GaP (F-43m) with Se replacing 3.12% of the P atoms (7.7×10²⁰ cm⁻³) (periodically repeated neutral dopants, lattice constants fixed at the undoped r2SCAN values, no SOC) was studied in TASK on r²SCAN geometries (remark: the same calculation in HSE06 missed its lab check), where its Drude effective mass of the dopant-free host with as many conduction electrons, modelled with rigid bands equals 0.402 m_0 and its unscreened free-carrier plasma energy from rigid filling of the undoped host's conduction bands to the same electron concentration equals 1.63 eV.
the Cl dopant at the O site of amorphous In-Zn-O with cation ratio In:Zn = 1:5 (mean of the values at the individual sites) was studied in r2SCAN (remark: a learned potential made the glass; not checked against measurements; a lower hop is often missed; one hop doesn't show how mobile it is; the sites that gave a value needn't be typical), where its minimum migration barrier for a single Cl hop in the +1 charge state equals 1.18 eV.
Within rev-vdW-DF2, the band of the skeletal bend at CH bonded to two C and Ru (mixed with the skeletal bend at Ru bonded to five C and two Si; bend of CH bonded to two C and Ru; the higher in wavenumber of 2 such; one mode per cell) at the reacting site after the step Si-H* + Ru(EtCp)(dmpd) → Si-Ru(EtCp)* + Hdmpd (dmpd = 2,4-dimethylpentadienyl) on H-terminated Si(100)-(2×1) (one H per dimer atom) (supercell cross-section 1.2 nm²) (remark: the product may have lower forms) is found to have a harmonic wavenumber of 804 1/cm.
Within HSE06 ΔSCF on r²SCAN geometries, an O atom (neighbours Ga at 1.85 Å (which has 3 O), Zn at 1.93 Å (5 O), In at 2.07 Å (5 O); 2.33 Å from the defect) at an O vacancy (charge 0; the missing O was bonded to 1 In and 2 Ga; nearest metals Ga at 1.1 Å, Ga at 1.7 Å, In at 2.6 Å, In at 3.0 Å and Zn at 3.3 Å) in In-Ga-Zn oxide (amorphous, 2:1:1 metal atomic ratio) (remark: not checked against measurements; a learned potential made the glass) is found to have an O 1s chemical shift in binding energy, referenced to the average of all O sites in the defect-free film of -0.20 eV.
A surface F atom (bonded to 3 Hf; 3.5 Å below the adsorbate-free surface's top heavy atom; one of 2 alike) beside intact adsorbed AlEt3 on fluorinated m-HfO₂(-111) slab with 18.3 F atoms per nm² of surface (0.76 nm⁻² coverage) was studied in PBEsol ΔSCF on r²SCAN+rVV10 geometries (remark: its lab check passed, but had no case like this; the surface is metastable, as it has a lower form; partly dissociated, with a bond stretched by over 18%; a bond of the surface opens), where its F 1s BE (vs. E_vac of the adsorbate-free surface, one-point calibration to experiment) equals 692.68 eV.
The etch step (*N)2(*NH)SiF + COF2(g) → (*N)2SiF2 + *NH(COF) (COF2 breaking the Si-N back bond (to *NH)) on amorphous Si₃N₄ with F and NH surface densities of 4.3 and 4.3 nm⁻², respectively (Si site with initial bond lengths Si-F 1.59 Å and Si-N 1.69, 1.80, 1.84 Å, breaking the 1.69 Å bond, 1.16 nm² cell) was studied in transition-state theory on HSE06-D3(BJ)//r²SCAN+rVV10 (remark: r2SCAN+rVV10 missed its lab check on barriers; its edge-sharing tetrahedra may be unusually reactive; one patch of a glass that a learned potential made; one site of one small amorphous model; the path runs on past a lower adduct; the surface is metastable, as it has a lower form), where its log10 of the forward rate per vacant site (s⁻¹) from the gas at a reactant partial pressure of 1 Torr and 25 °C equals -28.4, its log10 of the forward rate per vacant site (s⁻¹) from the gas at a reactant partial pressure of 1 Torr and 250 °C equals -16.1, its log10 of the forward rate per vacant site (s⁻¹) from the gas at a reactant partial pressure of 1 Torr and 600 °C equals -9.3, its log10 of the rate constant in s⁻¹ for passage from the adsorbed state through the TS at 25 °C equals -23.1, its log10 of the rate constant in s⁻¹ for passage from the adsorbed state through the TS at 250 °C equals -8.6 and its log10 of the rate constant in s⁻¹ for passage from the adsorbed state through the TS at 600 °C equals -1.0.
Within r²SCAN-D4//ωB97X-D3(BJ), the reaction Cr(CO)₄(N₂)(g) + e⁻ → Cr(CO)₃(N₂)⁻(g) + CO⁺(g) + e⁻ (remark: not checked against measurements; the double hybrid and the other functionals disagree) is found to have a reaction threshold energy from thermochemistry at 0 K of 13.72 eV.
Within HSE06 ΔSCF, an O atom (bonded to 3 Zr at 1.97 to 2.17 Å; 3.3 Å from the defect's centre; 1.5 Å into the amorphous ZrO2 from the interface) at an O vacancy (charge 0; 2.8 Å into the amorphous ZrO2 from the interface) in a stack of non-crystalline ZrO₂ layer over a non-crystalline SiO₂ underlayer (remark: atoms' shifts narrowly missed their lab check; one small model of the interface; includes a wider rearrangement of the stack; atoms move off their sites) is found to have an O 1s chemical shift from the average binding energy in the bulk-like region of the amorphous ZrO₂ in the absence of the defect of 0.06 eV.
Within LAK on r²SCAN geometries, a Ga atom (bonded to 4 O; 3.61 Å from the defect) at an O vacancy holding one H (charge +1; as H on metal; the missing O was bonded to 1 In and 2 Ga; nearest metals Ga at 2.0 Å, In at 2.1 Å, Ga at 3.0 Å, Ga at 3.1 Å and Ga at 3.6 Å) in a-InGaO (In:Ga = 1:5) (remark: such values missed their lab check; a learned potential made the glass) is found to have a ⁷¹Ga C_Q of 22.4 MHz.
Within RPBE on r²SCAN geometries, Fe migration by the vacancy mechanism in Ti5Si3 in P63/mcm (on Ti's site, paired with a vacancy of Ti) (remark: the same calculation in r2SCAN missed its lab check; a lower path may be missing) is found to have an extrinsic diffusion activation energy (fixed vacancy concentration) of 2.50 eV.
An In atom (bonded to 6 O; 3.85 Å from the defect) at interstitial H (charge -1; as a hydroxyl; nearest metals In at 2.4 Å, In at 2.7 Å, In at 2.7 Å, In at 3.3 Å and In at 3.4 Å) in a-InZnO (In:Zn = 2:1) was studied in HSE06 on r²SCAN geometries (remark: such values missed their lab check, which had only other elements; a learned potential made the glass; it may ionize in a larger cell; metals trap two of the electrons, and in HSE06 such forms are almost never as stable as charge +1; the sign means little, as η is near 1), where its indium-115 quadrupolar coupling C_Q equals -185 MHz.
An O atom (bonded to 3 In; to 4 In without the defect; 2.93 Å from the defect) at interstitial H (charge -1; as a hydroxyl; nearest metals Zn at 2.2 Å, In at 2.4 Å, In at 2.5 Å, In at 2.7 Å and In at 3.1 Å) in a-InZnO (In:Zn = 5:1) was studied in r2SCAN (remark: not checked against measurements; a learned potential made the glass; the structure isn't a minimum in HSE06; it may ionize in a larger cell; metals trap two of the electrons, and in HSE06 such forms are almost never as stable as charge +1; includes a lasting rearrangement of the glass; without the cell's charged background, about 0.2 eV higher per unit of positive charge; with the core hole its sign may differ), where its initial-state ΔBE(O 1s) vs. the O mean in the defect-free film equals -0.41 eV and its O 1s binding energy shift without final-state effects, relative to the same atom in the absence of the defect equals -0.43 eV.
A C atom (in C11H10Co2O5; bonded to O and Co; one of 3 alike) of the adsorbed product of the step CCTBA → CO* + C11H10Co2O5* (CCTBA dissociates at its Co-C bond) on pristine iridium (111) substrate (0.98 nm⁻² coverage) was studied in PBEsol ΔSCF on r²SCAN+rVV10 geometries (remark: not checked against measurements; the product may have lower forms; a charge-transfer final state, so the main line may lie higher), where its core-level C 1s binding-energy shift (relative to C bonded to O and Co in gaseous CCTBA, a mean over 6 such atoms, after adding the adsorbate-free surface's work function) equals -1.37 eV.
The band of the symmetric Si-C stretch of CH3 bonded to Si (one mode per cell) at the reacting site after the step SiMe3(NMe2) → SiMe3* + NMe2* on bare InP(110) (1.5 nm² cell) was studied in PBEsol (remark: the product may have lower forms), where its average bond length for the stretching mode equals 1.873 angstrom.
Within r²SCAN on HSE06 geometries, N on O's site next to Sr on Zr's site in monoclinic ZrO2 in P21/c (charge +2, spin 1/2, on the O site with 3 Zr at a mean 2.09 Å, about C1 symmetry, nucleus: Zr with 7 O at 2.01 to 2.32 Å and 1 N at 2.63 Å, 2.63 Å from the atom with the most spin) (remark: the isotropic part lacks core polarization; in a test radical the isotropic part was over 25% off the all-electron value) is found to have an anisotropic component (A∥ − A_iso)/2 of the ⁹¹Zr hyperfine tensor of -1.01 MHz.
H_i near the o-HfO₂(100)/a-SiO₂ interface (4.0 Å inside o-HfO₂ from interface #2, 1 O neighbours at charge +1, 3 Hf neighbours at charge -1) was studied in r2SCAN (remark: one site in one model; the H stays a proton, with its electrons on the stack's own atoms; the same calculation in HSE06 missed its lab check), where its defect effective U parameter centered on charge state 0 equals -2.44 eV.
the polar Pca2₁ phase of HfO₂ with 6.25 cat.% Mg and 6.25 cat.% Mo (zero external stress, one Hf₂₈Mg₂Mo₂O₆₄ SQS supercell, one domain, index 1 for the long axis and 3 for the polar axis, pointing along P relative to fluorite) was studied in HSE06 (remark: not checked against measurements), where its C11 equals 265 GPa, its C22 equals 378 GPa, its C33 equals 379 GPa, its C23 equals 113 GPa, its C13 equals 61 GPa and its C12 equals 95 GPa.
Within r²SCAN+rVV10, the reaction SiH3* → SiH2* + H* (further dissociation; following SiH4 → SiH3* + H*; the grafted Si is bonded to three Co of the surface) on uncovered Co(0001) surface (periodic surface cell, 0.84 nm²) is found to have a Bader charge on the reacting Co atom in the transition state of 0.04 e, a Bader charge on the reacting Si atom in the transition state of 1.50 e and a Bader charge on the reacting H atom in the transition state of -0.30 e.
a Si dangling bond (backed by two O and one Si) with P in place of the Si near the interface of SiO2 on Si(111) (1.4 Å into the a-SiO₂ from interface 1) was studied in TASK (remark: one site in one model; one charge is only metastable; the same calculation in HSE06 missed its lab check), where its 0/-1 trap level above the silicon valence band edge equals 2.39 eV.
Within r2SCAN, an O atom (bonded to 2 In and 1 Ga; 3.37 Å from the defect) at an O vacancy holding one H (charge -1; as H on metal; the missing O was bonded to 2 In and 1 Ga; nearest metals Ga at 1.5 Å, In at 1.8 Å, In at 2.3 Å, Ga at 3.0 Å and Ga at 3.3 Å) in amorphous In-Ga oxide (In:Ga = 1:1) (remark: such values missed their lab check; a learned potential made the glass; it may ionize in a larger cell; metals trap two of the electrons, and in HSE06 such forms are almost never as stable as charge +1; the sign means little, as η is near 1) is found to have a nuclear quadrupole coupling constant C_Q of ¹⁷O of -3.04 MHz and an electric-field-gradient (EFG) asymmetry η of 0.93.
Mg on Ga's site next to Mg on Ga's site in zinc-blende GaP in F-43m (charge -1, spin 1/2, about C2v symmetry, nucleus: Mg with 4 P at 2.45 to 2.49 Å, part of the defect, 2.49 Å from the atom with the most spin, mean of 2 alike) was studied in HSE06 (remark: probably depends on the cell's size; the isotropic part lacks core polarization), where its A_iso(²⁵Mg) equals 3.30 MHz and its axial component b of the ²⁵Mg hyperfine tensor (A∥ = A_iso + 2b) equals -1.08 MHz.
an intermediate minimum on the potential energy surface for the gas-phase oxidative addition Mo(CH₂CHCHCH₂)₂ + H₂ → MoH₂(CH₂CHCHCH₂)₂ (triplet spin state, new bonds formed and old bonds not yet broken) was studied in PBE0-D3(BJ)//ωB97X-D3(BJ) (remark: not checked against measurements), where its enthalpy change from the free reactants at 298 K equals -8.3 kJ mol⁻¹.
Within r²SCAN+rVV10, the ligand transfer F* + Ga(NMe2)3 → NMe2* + GaF(NMe2)2, which hands NMe2 to a top In atom (originally bonded to 6 F) on InF₃(01-12) facet (1.17 nm^2 surface supercell) (remark: a structure isn't fully relaxed; its electronic state is in doubt; the product has a lower form) is found to have a new N–In bond length in the product of 2.07 angstrom.
Te on O's site in bixbyite In2O3 in Ia-3 (net spin 1 μB at charge +3 and 0 μB at charge +2, in a metastable form at charge +3) was studied in DD-r²SCAN (remark: it has rearranged away from the named sites; one charge is never the lowest (negative U); such values missed their lab check), where its Franck–Condon energy EFC in final charge state +3, from the ground-state geometry of initial charge state +2 equals 0.98 eV and its Franck–Condon energy EFC in final charge state +2, from the ground-state geometry of initial charge state +3 equals 1.11 eV.
Within RPBE//r²SCAN+rVV10, the etch step (*N)(*O)2SiF + HF(g) + H2O(g) → (*N)(*O)SiF2 + *OH + H2O(g) (HF breaking the Si-O back bond, with H2O as the proton's relay) on amorphous Si₂N₂O terminated with 1.7 NH₂, 3.4 OH and 3.4 NH groups per nm² (Si centre, starting bond lengths Si–F 1.59 Å, Si–O 1.62 Å, Si–O 1.62 Å, Si–N 1.70 Å, 1.62 Å bond cleaved, surface area per cell 1.18 nm²) (remark: not checked against measurements; one patch of a glass that a learned potential made; one site of one small amorphous model; the surface is metastable, as it has a lower form) is found to have an E(slab with both reactants co-adsorbed) − E(slab) − ΣE(isolated molecules) of -0.78 eV and an energy of reaction for the most favourable site examined, with reactants and products at infinite separation of -0.04 eV.
a perfect crystal of fluorite NiSi2 (stretched perpendicular to the (111) plane at 0 K, zero lateral and shear strain, smallest unit cell, which cannot slip, positive values tensile) was studied in r2SCAN, where its normal stress at 36% elongation equals 28.9 GPa, its normal stress at 39% elongation equals 29.1 GPa, its normal stress at 40.5% elongation equals 29.1 GPa, its normal stress at 41.25% elongation equals 29.1 GPa, its normal stress at 42% elongation equals 29.0 GPa and its normal stress at 45% elongation equals 28.6 GPa.
Within HSE06-D3(BJ)//r²SCAN+rVV10, the etch step (*Si)3CH + OH(g) → (*Si)3C• + H2O(g) (OH• taking H) on 4H-SiC(000-1), with one H on each top C atom (0.98 nm² cell) (remark: not checked against measurements; on the hexagonally stacked one of this polytype's two terraces) is found to have an energy of the separated products relative to the separated reactants of -0.82 eV, a reaction energy from the separated reactants to the adsorbed products, before desorption of -1.13 eV and a product desorption energy of 0.31 eV.
Within PBEsol, antisite disorder in YSi in Cmcm (long-range order parameter 0.75, where 1 is ordered and 0 random) (remark: the lattice partly rebuilt itself on relaxing; a cell changed shape, which a film might not allow) is found to have a root-mean-square displacement of atoms from their ideal lattice positions of 0.86 angstrom and a largest principal strain against the perfect crystal at equal volume, in any cell, uncertain by up to 2 points of 3.4 %.
Within r²SCAN+rVV10, one S atom on unsupported pristine single-layer graphene (TS geometry for crossing the membrane) (remark: bonds of the sheet break open; within the noise) is found to have a harmonic wavenumber of the guest with the sheet held still, 3rd highest mode, negative if imaginary of -83 1/cm.
Within rev-vdW-DF2, HCOO adsorbed on the (0001) face of ruthenium already covered with 1.3 cyclopentadienyl ligands per square nanometer (cell cross-section 1.59 nm^2) is found to have a net charge of the adsorbed species by Bader analysis of -0.63 e, a ΔΦ (after minus before adsorption) of -0.13 eV and a largest harmonic frequency of the adsorbed species of 2938 1/cm.
Within PBEsol, the band of the O-H stretch of weakly hydrogen-bonded OH bonded to Si (one mode per cell) at the reacting site before the step O-MoCl4* + SiH4 → O-MoHCl3* + SiH3Cl (earlier: MoCl5 binds at O-H and loses Cl as HCl) on α-cristobalite SiO2(101) with 4.9 single silanols per nm² (1.6 nm² cell) (remark: such values missed their lab check in r2SCAN+rVV10) is found to have a harmonic wavenumber of 3479 1/cm.
the elementary step SiH₃CH₃* → SiH₂CH₃* + H* on the Si termination of tetragonal WSi₂(112) at 18.5 nm⁻² W precoverage (cell cross-section 1.24 nm^2) was studied in harmonic transition-state theory on rev-vdW-DF2 (remark: this method missed its lab check on clean surfaces' barriers; an adsorbed state may be short-lived; it may split as it lands; the barrier may be far too high, as the path may not begin at the reactant's lowest pose; the layer is metastable; the barrier may be far too high, as the top wasn't joined to the reactant; no saddle, as the path falls straight to the products), where its log10 of the forward rate constant in s⁻¹ at 200 °C equals 7.1, its log10 of the forward rate constant in s⁻¹ at 300 °C equals 8.1 and its log10 of the forward rate constant in s⁻¹ at 400 °C equals 8.7.